Formula, Symmetry, Functional, Calculated widest gap near the Fermi level [eV], Calculated gap between filled and empty levels [eV]
Mg2GeSiN4, P2_1, PBEsol+D3, 3.470, 3.470